Simulation summary

Ca3Ti2O7 (space group Pnma)
functional: DD-r²SCANH
excess of the least direct gap over the band gap by DD-r2SCANH: 0.05 eV

GaO(NO3) (space group Pca21)
functional: BSE on r²SCAN
linear dichroism of the N K edge: 18.01 Mb
depth of the N K edge's first peak under the conduction band by the Bethe-Salpeter equation: 5.8 eV

Ge2WO6 (space group P42/mnm)
functional: r²SCAN+U
largest atomic moment: 0.92 μB
magnetisation: 0.00 T
lead of parallel spins over the best other order: -15 meV per magnetic atom

ZnAl2GeN4 (space group I-42m), temperature: 300, grain: 20
functional: r²SCAN
lattice thermal conductivity along c at 300 K by the Boltzmann equation in r2SCAN: 74.76 W/(m K)

Ag2CdSnSe4 (space group P2/m)
functional: r²SCAN
net magnetic moment: 0.00 μB/atom

Ca2YC6(112) (space group C2/m)
functional: r²SCAN
work function: 2.78 eV

Sb2Se2S (space group Pnma)
functional: r²SCAN+rVV10
volume: 27.2 Å³/atom

BiSnTe (space group P-3m1)
functional: r²SCAN
density: 7.65 g/cm³
energy above competing phases: 78 meV/atom
cohesive energy: 2.70 eV/atom
states at Fermi level: 0.11 per eV per atom

Cs6PdGe2S8 (space group P-1)
functional: the Bethe-Salpeter equation (on r²SCAN's bands)
binding energy of the lowest singlet exciton by the Bethe-Salpeter equation: 1.438 eV
separation of the lowest singlet from the first that isn't dark: 806 meV
height of the lowest singlet exciton above the lowest triplet: 421.9 meV

Cs2VSbO6 (space group Pnma), temperature: 300
functional: Boltzmann equation in r²SCAN
mean lattice thermal conductivity at 300 K by the Boltzmann equation in r2SCAN: 1.28 W/(m K)
lattice thermal conductivity in its worst direction at 300 K by the Boltzmann equation in r2SCAN: 0.45 W/(m K)
ratio of the best direction's lattice thermal conductivity to the worst's at 300 K by the Boltzmann equation in r2SCAN: 5.57
mean width of the phonons, as a share of their frequency, at 300 K by the Boltzmann equation in r2SCAN: 3.36 %
share of the lattice thermal conductivity that is tunnelling between modes at 300 K by the Boltzmann equation in r2SCAN: 16.93 %

ordered LiMg0.5Zn0.5Ti6N8(110) (space group P4/mmm)
functional: r²SCAN
surface energy: 1.35 J/m2

CsSn3SiB7N7F11 (space group P1)
functional: HSE
calculated band gap: 5.23 eV

BeGaBSe4 (space group I-4), temperature: 300
functional: Boltzmann equation in PET-MAD, on a structure that the potential relaxed and DFT didn't
mean lattice thermal conductivity at 300 K by the Boltzmann equation in a learned potential: 15.04 W/(m K)
lattice thermal conductivity in its best direction at 300 K by the Boltzmann equation in a learned potential: 18.06 W/(m K)
lattice thermal conductivity in its worst direction at 300 K by the Boltzmann equation in a learned potential: 13.53 W/(m K)
ratio of the best direction's lattice thermal conductivity to the worst's at 300 K by the Boltzmann equation in a learned potential: 1.33
mean lattice thermal conductivity with one isotope of each element at 300 K by the Boltzmann equation in a learned potential: 15.87 W/(m K)
mean width of the phonons, as a share of their frequency, at 300 K by the Boltzmann equation in a learned potential: 0.54 %

stannite-type Cu2CdSiTe4
functional: r²SCAN+rVV10
net magnetic moment: 0.00 μB/atom

Li2GeS3 (space group Imm2)
functional: r²SCAN+rVV10
formation energy: -1.01 eV/atom

LiSc3Se4 (space group R-3m)
functional: Meep, on r²SCAN
wire-grid extinction ratio at 248 nm: 40.4 dB
wire-grid transmittance at 248 nm: 43 %